Within rev-vdW-DF2, CH3CO_ads on rhodium (211) is found to have a shortest bond from adsorbate C to surface Rh of 1.94 Å, a shortest bond from adsorbate O to surface Rh of 2.11 Å, a C-H bond length within the adsorbate of 1.10 Å, a C-C bond length within the adsorbate of 1.50 Å and a C-O bond length within the adsorbate of 1.26 Å.